Computed values

amorphous SiO2 of low density, reaction Si-O + H2O → Si-OH + H-O of one molecule with one Si-O bond, at one 1.63 Å bond picked for a low transition state and for a low product, with the attacked Si bonded to 4 O, and the leaving O to 2 Si at an angle of 160° to the bond; r2SCAN+rVV10 (remark: the glass is a bond-switching model); zero-point shift in the energy of the molecular precursor state at the bond (free gas and empty glass as reference): 0.11 eV; ΔZPE‡ relative to the separated gas molecule and glass host: 0.00 eV; ZPVE contribution to the reaction energy ΔE$_r$ (w.r.t. the gas-phase reactant and guest-free glass): 0.11 eV
amorphous hydrogenated silicon carbonitride (a-SiCN:H) containing 39 at.% hydrogen (Si$_{36}$N$_{22}$C$_{28}$H$_{54}$ model), reaction Si-N + H2 → Si-H + H-N of one molecule with one Si-N bond, N bound to 3 Si is displaced from Si with 3 N and 1 C ligands, at a single representative 1.78 Å bond forming Si–N–Si angles of 120° and 125°; r2SCAN+rVV10 (remark: the glass is a bond-switching model); zero-point shift in the energy of the molecular precursor state at the bond (free gas and empty glass as reference): 0.08 eV; ZPVE contribution to the reaction energy ΔE$_r$ (w.r.t. the gas-phase reactant and guest-free glass): 0.32 eV